DFT results

formula & symmetry & case & theory & remark & result \\
\hline
ScZrFeGe2 & C2/m & - & HSE12s & - & calculated energy gap 0.0 eV \\
SrAgCu2Sb2 & P-3m1 & Hf substituting for Sr, 1 in 4 & r2SCAN+D3(BJ)+SOC & doubtful: it includes the strain energy of another functional's geometry & energy of substitution 1.9 eV \\
SbVO$_{4}$ & I4$_{1}$md & - & vdW-DF-cx & doubtful: the moment doesn't fit the electron count, so bands are partly filled on this k-mesh & maximum site-projected spin moment 1.769 μB \\
niobium gallium carbide MAX phase & P6$_{3}$/mmc & Ti on the Nb site ($\mathrm{Ti_{Nb}}$), 1 out of 16 & r2SCAN+SOC & - & electronic density of states near the Fermi level (within about 0.4 eV) 0.384 states/eV per atom \\
Sc$_{2}$GeSe$_{4}$ & R3m & - & r2SCAN+rVV10 & - & a 3.809 Å; c-axis lattice parameter 40.72 Å \\
OsK$_{2}$RbO$_{4}$(100) & I$\bar{4}$m2 & 15.8-Å-thick slab & MACE-MPA-0+D3(BJ) (machine-learned potential) & - & surface formation energy 0.7 J m-2 \\
AlWNbTi(110) & P4mm & 4.6-Å-thick slab & DFT (PBEsol) & - & electronic density of states near the Fermi level (within about 0.2 eV) 1.227 states/eV per atom \\
CsCl-type cesium hydride(110) & - & 10.5-Å-thick slab & DFT (r2SCAN) & - & slab thickness d between the centres of the outermost atoms 8.076 Å; shortest interatomic distance d$_{min}$ 3.184 Å \\
LaIrSn3 & - & (100) film, about 10 Å thick (on the ordered crystal's own axes), with Cd for the outermost Sn & DFT (PBEsol) & - & WF 3.8 eV \\
SnIn$_{2}$Ag$_{12}$ & I4/m & - & DFT (r2SCAN) & - & calculated density 9.956 g/cm^3; average distance from each atom to its closest neighbor 2.920 Å; a 6.596 Å; c-axis lattice parameter 12.60 Å; mean bond length at the In site for 12-fold coordination 2.958 Å; mean bond length at the Sn site for 12-fold coordination 2.969 Å \\
Zn$_{11}$Ca$_{3}$ & Immm & - & DFT (PBEsol) & - & electronic density of states near the Fermi level (within about 0.4 eV) 0.381 states/eV per atom; Voigt–Reuss–Hill shear modulus 32.54 GPa; VRH Young's modulus 83.59 GPa; Voigt-Reuss-Hill Poisson ratio ν$_{VRH}$ 0.284; polycrystalline longitudinal sound velocity 4.372 km/s; polycrystalline transverse sound velocity 2.400 km/s \\
PdNi6 & R-3m & (11-20) surface, 5.0 Å film & DFT (r2SCAN) & - & magnetic moment 0.7 μB per atom \\
SnSi$_{5}$N$_{8}$ & Pm & B on the Si site ($\mathrm{B_{Si}}$) (site 5 of 5), 1 out of 10 & GW (G₀W₀@r2SCAN) & - & calculated width of the largest electronic gap close to E$_{F}$ 3.062 eV; calculated occupied-unoccupied gap 1.004 eV \\
RhRb$_{3}$H$_{6}$(110) & Fm$\bar{3}$m & 12.2-Å-thick slab & r2SCAN+rVV10 & doubtful: it includes the strain energy of another functional's geometry & surface formation energy 0.5 J m-2 \\
Bi$_{2}$RuNaO$_{6}$(001) & P2$_{1}$/c & 16.0-Å-thick slab & hybrid DFT (HSE06) & not the ground state & surface formation energy 0.6 J m-2 \\
CuPt$_{4}$Se$_{8}$ & R$\bar{3}$m & P on the Se site ($\mathrm{P_{Se}}$) (3-fold site), 1 out of 16 & DFT (r2SCAN) & - & energy of substitution 0.7 eV \\
CsZnBr3 & C2/m & - & DFT (r2SCAN) & - & CBM effective mass 0.38 m_0 \\
AlB2-type zirconium diboride & - & Fe on the Zr site ($\mathrm{Fe_{Zr}}$), 1 out of 8 & PET-OMat-S (machine-learned potential) & - & energy of substitution 3.8 eV \\
Mn$_{2}$InBiO$_{6}$ & R3 & Sb on the Bi site ($\mathrm{Sb_{Bi}}$), 1 out of 4 & DFT (r2SCAN) & - & a 5.416 Å; c-axis lattice parameter 14.20 Å; doped-site bond distance d$_{avg}$, averaged over the 6 nearest neighbours 2.033 Å; relative change in volume per atom 2.337 % \\
PdCo$_{2}$Fe$_{3}$(110) & P4/mmm & 7.7-Å-thick slab & r2SCAN+rVV10 & - & magnetic moment 2.2 μB per atom \\
TaNb2Rh3 & P4/mmm & W substituting for Ta, 1 in 4 & DFT (r2SCAN) & - & a 2.842 Å; c-axis lattice parameter 11.54 Å; doped-site bond distance d$_{avg}$, averaged over the 12 nearest neighbours 2.777 Å; relative change in volume per atom -0.596 % \\
AlInScY & P4mm & Hg on the In site ($\mathrm{Hg_{In}}$), 1 out of 8 & optPBE-vdW & - & electronic density of states near the Fermi level (within about 0.4 eV) 0.648 states/eV per atom \\
SnZnMgO$_{4}$ & Imma & - & rigid-ion Morse (force field) & - & Voigt–Reuss–Hill shear modulus 64.38 GPa; VRH Young's modulus 168.4 GPa; Voigt-Reuss-Hill Poisson ratio ν$_{VRH}$ 0.308; polycrystalline longitudinal sound velocity 6.414 km/s; polycrystalline transverse sound velocity 3.379 km/s; Debye temperature (elastic) 498.9 K \\
AlLiRb$_{2}$H$_{6}$(110) & Fm$\bar{3}$m & 11.3-Å-thick slab & DFT (r2SCAN) & - & surface formation energy 0.4 J m-2 \\
ZnCd$_{4}$S$_{4}$Te & C2 & - & DFT (r2SCAN) & - & a 5.920 Å; cell parameter along the b axis 29.54 Å; c-axis lattice parameter 4.186 Å; calculated density 4.945 g/cm^3; average distance from each atom to its closest neighbor 2.529 Å; mean bond length at the S site for 4-fold coordination 2.514 Å \\
CuAuPt$_{4}$(110) & P4/mmm & 3.9-Å-thick slab & r2SCAN+SOC & - & electronic density of states near the Fermi level (within about 0.2 eV) 1.328 states/eV per atom \\
AgScFr$_{2}$Cl$_{6}$ & Fm$\bar{3}$m & - & MS1 & - & m$_{h}$* (harmonic average over directions) 1.071 m_0 \\
CoRuCaSi$_{2}$(100) & I$\bar{4}$m2 & 8.0-Å-thick slab & PBEsol+DMFT & - & largest long-lived d-shell local moment in the paramagnetic state 0.497 μB; largest equal-time local magnetic moment of any d shell 1.399 μB; quasiparticle mass renormalisation 1.409 \\
CsScGeBr6 & P312 & (11-20) surface, 7.0 Å film & DFT (r2SCAN) & - & average distance from each atom to its closest neighbor 2.645 Å; slab thickness d between the centres of the outermost atoms 6.344 Å; shortest interatomic distance d$_{min}$ 2.432 Å \\
GaCu$_{2}$AgSc$_{4}$ & R$\bar{3}$m & - & DFT (PBEsol) & without LO-TO splitting & top zone-centre optical mode 227 1/cm \\
In$_{2}$BaTe$_{4}$ & I422 & neutral Te vacancy defect ($\mathrm{Vac_{Te}}$), 28-atom simulation cell, with respect to the elemental phases & DFT (PBEsol) & - & E$_{f}$ 1.6 eV \\
ordered MoS$_{0.5}$Se$_{0.5}$Te & - & neutral Mo-site vacancy (V$_{\mathrm{Mo}}$) (next to 1 S, 2 Se and 3 Te) in a sheet, 36-atom supercell & DFT (LDA) & doubtful & WF 4.9 eV \\